Computed values

crystal, symmetry, theory, result
Cd3Zn3S2Te4, "P3m1, no. 156", GGA-PBEsol, shear modulus (Hill average) 17.19 GPa; Young's modulus (Hill average) 46.21 GPa; elastic constant C11 70.36 GPa; elastic constant C12 38.63 GPa; elastic constant C13 33.48 GPa; elastic constant C33 94.87 GPa
Cd2Sn2P3Sb, C2, GGA-PBEsol, lowest optical phonon at the zone centre (negative if imaginary) 46.79 cm⁻¹